{"formula": "CsSb2Cl7", "sg": "P-1, no. 2", "case": "121Sb Mössbauer spectrum", "xc": "r2SCAN+rVV10", "site-averaged isomer shift δIS (rel. to InSb) [mm/s]": -7.63}